Simulation summary

A Cd substitutional on Ga (CdGa) (9-fold site) in Y-Pd-Ga compound YPd₆Ga₄ (P6̄m2, #187) (1 in 12) was studied in PET-OMat-S (machine-learned potential), where its substitution energy equals 1.47 eV.

Within WC, a Re substitutional on W (ReW) in tungsten aluminum oxide (WAlO₄) (Cmmm, #65) (1 in 4) (remark: doubtful: it includes the strain energy of another functional's geometry) is found to have a substitution energy of 1.26 eV.

Within MACE-MPA-0 (machine-learned potential), an In substitutional on Zn (InZn) in magnesium zinc oxide (Mg₅ZnO₆) (P3̄m1, #164) (1 in 4) is found to have a substitution energy of 1.71 eV.

Within PET-MAD-S 1.6+D3(BJ) (machine-learned potential), a Sn substitutional on Sb (SnSb) (site 2 of 8) in ordered Ga₀.₆₂₅Al₀.₃₇₅Sb (Cm, #8) (1 in 24) is found to have a substitution energy of 0.75 eV.

Y substituting for La (next to 3 As and 3 Se) in La8As4PSe3 (R-3m) (1 in 16) was studied in r2SCAN+D3(BJ)-ATM+SOC (remark: doubtful: it includes the strain energy of another functional's geometry), where its substitution energy equals 0.28 eV.

Within MS1, I substituting for S in TiPt2SSe5 (P3m1) (1 in 4) (remark: doubtful: it includes the strain energy of another functional's geometry) is found to have a substitution energy of 0.82 eV.

Within SG4, Rh substituting for Pd in pyrite-type PdN2 (Pa-3) (1 in 8) (remark: doubtful) is found to have a substitution energy of -0.71 eV.

A Cl substitutional on S (ClS) in Pb₄SnSSe₄ (R3m, #160) (1 in 4) was studied in SOGGA (remark: doubtful: it includes the strain energy of another functional's geometry), where its substitution energy equals -0.13 eV.